Simulation summary

Within one-shot HSE06 on r2SCAN+rVV10 orbitals and geometries, an M-phase (P21/c) ZrO₂ (1̄01) film with 8 layers of metal ions and vacuum on both sides (in-plane lattice constants optimized, areas taken before relaxation, unpassivated) (remark: not checked against measurements) is found to have a γ_surf (mean of both faces) of 1.33 J/m^2 and a ΔE_tot w.r.t. the bulk P21/c phase of 366.3 meV per cation.
Within r2SCAN on r2SCAN+rVV10 geometries, an unsupported 5-cation-layer HfO₂ (210) slab cleaved from the antipolar Pbca phase (Miller indices referred to a 10.0 × 5.2 × 5.0 Å cell, clean surface) (remark: not checked against measurements) is found to have a γ_surf (mean of both faces) of 1.92 J/m^2, a ΔE_tot w.r.t. the bulk P21/c phase of 914.8 meV per cation, a relative energy of the parent bulk polymorph, referenced to bulk monoclinic P21/c of 44.1 meV per cation and an absolute difference in E_vac between the top and bottom surfaces of 0.09 eV.
a free-standing (001) film of 2 cation layers cut from polar orthorhombic (Pca21) Hf0.5Zr0.5O2 (polar axis c, Hf and Zr in alternate planes, with 1 × (F⁻ added on the positive face and O replaced by F on the negative face) per 26 Å² cell) was studied in HSE06 on r2SCAN+rVV10 geometries (remark: not checked against measurements; it may have no barrier to the lower form; only metastable), where its γ_surf (mean of both faces, relative to the crystal and free HF and H2O at 0 K) equals 0.85 J/m^2, its E_rel w.r.t. bulk monoclinic P21/c, HF(g) and H₂O(g) at 0 K equals 771.0 meV per cation and its vacuum level difference between the polar faces (positive minus negative) equals 0.04 eV.